Crystal & Space group & System & Method & Result & experiment \\
\hline
K4NiPdC4 & P-3m1, trigonal & - & r2SCAN+rVV10 & density 2.72 g cm⁻³; formation energy with respect to competing phases 54 meV per atom; cohesion energy 4.36 eV atom⁻¹ & - \\
yavapaiite-type BaGe(PO4)2 & C2/m & - & PBE & density 4.08 g cm⁻³; formation energy with respect to competing phases -26 meV per atom; cohesion energy 5.45 eV atom⁻¹ & - \\
TiTe2 (titanium ditelluride) & R-3m, rhombohedral & - & r2SCAN+D4 & density 5.85 g cm⁻³; N(EF) 0.401 per eV per atom & TiTe2 (P-3m1): density 6.28 g/cm³ \\
CuSi4P3 & Amm2, orthorhombic & - & r2SCAN & density 3.03 g cm⁻³; cohesion energy 4.28 eV atom⁻¹; N(EF) 0.054 per eV per atom & - \\
CoMnO4 & C2/c & - & r2SCAN+U & density 4.66 g cm⁻³ & - \\
Cs4CuO4 & C2/m & - & r2SCAN+rVV10 & density 5.36 g cm⁻³; formation energy with respect to competing phases 55 meV per atom; cohesion energy 3.24 eV atom⁻¹ & - \\
alpha-chromium oxyhydroxide & R3m, rhombohedral & - & r2SCAN+U+rVV10 & density 4.11 g cm⁻³; formation energy with respect to competing phases 20 meV per atom & CrO(OH) (bracewellite, Pnma): density 4.286 g/cm³ (X-ray density) \\
Sr2AsF & P3m1, trigonal & - & r2SCAN & density 3.75 g cm⁻³; cohesion energy 4.09 eV atom⁻¹ & - \\
TlAu2I3 & C2/m, monoclinic & - & r2SCAN+rVV10 & density 7.19 g cm⁻³; cohesion energy 2.58 eV atom⁻¹ & - \\
TlBCl4 & I-42m, tetragonal & - & r2SCAN & density 3.43 g cm⁻³; cohesion energy 3.41 eV atom⁻¹ & - \\
Tl2Mn3Se4 & P42/mcm, tetragonal & - & r2SCAN & density 6.24 g cm⁻³; formation energy with respect to competing phases 9 meV per atom; cohesion energy 3.45 eV atom⁻¹ & - \\
Bi2Sn5I10 & R-3m, rhombohedral & - & r2SCAN+rVV10 & density 5.55 g cm⁻³; formation energy with respect to competing phases 13 meV per atom; cohesion energy 2.62 eV atom⁻¹ & - \\
demicheleite-(Cl) (bismuth sulfochloride) & - & - & rev-vdW-DF2 & density 5.92 g cm⁻³; formation energy with respect to competing phases -35 meV per atom & density 6.04 g/cm³ (298 K, X-ray) \\
AgF2 (silver(II) fluoride) & I4/mcm, tetragonal & - & r2SCAN & density 5.84 g cm⁻³; formation energy with respect to competing phases 23 meV per atom; cohesion energy 2.85 eV atom⁻¹ & AgF2 (Pbca): density 5.942 g/cm³ (293 K) \\
Tl2MnCr2O6 & C2/c, monoclinic & - & r2SCAN+rVV10 & density 6.68 g cm⁻³; formation energy with respect to competing phases -7 meV per atom; cohesion energy 4.88 eV atom⁻¹ & - \\
ScAl3C2O2 & P3m1, trigonal & - & r2SCAN+rVV10 & density 3.29 g cm⁻³; formation energy with respect to competing phases 118 meV per atom; cohesion energy 6.22 eV atom⁻¹ & - \\
KNaS2 & P63/mmc, hexagonal & - & r2SCAN & density 1.96 g cm⁻³; formation energy with respect to competing phases 19 meV per atom; cohesion energy 3.01 eV atom⁻¹ & - \\
Na3AlH6 (sodium aluminum hexahydride) & Fm-3m, cubic & - & r2SCAN & density 1.49 g cm⁻³; formation energy with respect to competing phases 34 meV per atom; cohesion energy 2.31 eV atom⁻¹ & Na3AlH6 (P21/c): density 1.455 g/cm³ \\
Sr3MnRuO7 & I4mm & - & r2SCAN & density 5.81 g cm⁻³; formation energy with respect to competing phases 9 meV per atom; cohesion energy 5.36 eV atom⁻¹; N(EF) 0.14 per eV per atom & - \\
Ni6MnO8 & Cm & - & r2SCAN+U & density 6.19 g cm⁻³; formation energy with respect to competing phases 60 meV per atom & - \\
SbAs7 & R3, rhombohedral & - & r2SCAN+rVV10 & density 5.43 g cm⁻³; formation energy with respect to competing phases 50 meV per atom; cohesion energy 2.98 eV atom⁻¹ & - \\
RbCrF3 & P3121 & - & r2SCAN+U+rVV10 & density 4.33 g cm⁻³; formation energy with respect to competing phases 42 meV per atom & - \\
Ti2Cu2In & P4/mbm, tetragonal & no spin & r2SCAN & density 7.22 g cm⁻³; cohesion energy 4.08 eV atom⁻¹; N(EF) 0.88 per eV per atom & - \\
Tl3InCl4 & R3m, rhombohedral & - & r2SCAN+rVV10 & density 6.08 g cm⁻³; cohesion energy 3.01 eV atom⁻¹ & - \\